First-principles data

Task: estimate the r2SCAN+rVV10 result for orthorhombic Ta-Ru-Ni-Cu compound TaRuNiCu (#47) (remark: doubtful).
Answer: average vF 3.642 10⁵ m/s

Q: What does DFT-HSE06 give for InSn3 (I4/mmm)?
A: The average vF is 13.36 10⁵ m/s.

Q: What does DFT-PBEsol give for In2SnPb (I-4m2) (-1% uniaxial strain along [010]) (remark: doubtful)?
A: The average vF is 9.788 10⁵ m/s.

Task: estimate the DFT (LDA) result for TaZn3 (P4/mmm) (remark: doubtful).
Answer: average vF 6.601 10⁵ m/s

Task: estimate the DFT (LDA) result for ZrAuLi (I4mm) (on the lattice of ZrAuCu).
Answer: average vF 2.054 10⁵ m/s

Q: What does DFT-r2SCAN give for tetragonal Cd-Ag-Zn compound Cd₂AgZn (#99) (at the lattice parameters of Au₂AgZn) (remark: doubtful)?
A: The average vF is 12.69 10⁵ m/s.

Task: estimate the DFT (LDA) result for orthorhombic Ta-Mo-Co compound TaMoCo₂ (#47) (remark: doubtful).
Answer: average vF 3.624 10⁵ m/s

Q: What does AM05 give for tetragonal Ag-In compound AgIn₂ (#123) (remark: doubtful)?
A: The average vF is 11.09 10⁵ m/s.

Q: What does DFT-r2SCAN give for TiPtAu2 (P4/mmm)?
A: The average vF is 2.417 10⁵ m/s, the spin polarization near the Fermi level is 75.45 % and the unscreened plasma energy averaged over polarisation directions is 4.214 eV.

Q: What does GAM give for cubic Mn-Ru compound Mn₃Ru (#221) (remark: doubtful)?
A: The average vF is 3.110 10⁵ m/s, the Voigt–Reuss–Hill shear modulus is 157.9 GPa, the Hill-averaged Young's modulus is 395.7 GPa, the elastic stiffness c11 is 396.3 GPa, the elastic stiffness c12 is 202.7 GPa and the elastic stiffness c44 is 219.1 GPa.

Task: estimate the DFT-PBEsol result for tetragonal Hf-Nb-In compound Hf₂NbIn (#123) (remark: doubtful).
Answer: average vF 3.782 10⁵ m/s, c-axis Drude plasma frequency 3.102 eV and product of resistivity and electron mean free path along the c direction 21.15 10⁻¹⁶ Ω m²

Q: What does vdW-DF3-opt1 give for NiAs-type TiSe (P63/mmc) (+2% biaxial strain in the (11-20) plane) (remark: doubtful)?
A: The average vF is 2.392 10⁵ m/s.

Q: What does HLE17 give for beta-ZrSi (-1.2% uniaxial deformation along [010]) (remark: doubtful)?
A: The average vF is 4.197 10⁵ m/s.

Q: What does DFT-PBEsol give for FeRh (Pmma) (remark: not the ground state; doubtful)?
A: The average vF is 2.350 10⁵ m/s.

Task: estimate the WC result for tetragonal zirconium telluride Zr₃Te (#123) (remark: doubtful).
Answer: average vF 2.881 10⁵ m/s

Task: estimate the DFT-HSE06 result for rhombohedral scandium indium telluride Sc₂InTe (#160) (remark: doubtful).
Answer: average vF 3.523 10⁵ m/s